Formula  System  Theory  Remark  Result
OH-terminated α-Al$_{2}$O$_{3}$(0001) with a bridging OH density of 15.3 nm⁻²  ordered monolayer of the silanetriol C8H20O3Si (O-H* + R-Si(OH)3 → O-Si(OH)2R* + H2O, R = octyl), molecules packed at 5.11 per nm², 1 to a cell  r²SCAN+rVV10 on rev-vdW-DF2 geometries  this kind of calculation missed its lab check; such changes were mostly too negative; the silanes aren't cross-linked  work function change upon coating (vacuum level shift, no band bending) 1.05 eV
pristine (111) facet of Cu  ordered monolayer of the carboxylic acid C9H18O2 (R-COOH → RCOO* + ½ H2, R = octyl), molecules packed at 4.55 per nm², 1 to a cell  r²SCAN+rVV10 on rev-vdW-DF2 geometries  this kind of calculation missed its lab check; such changes were mostly too negative  coating-induced work function change -1.11 eV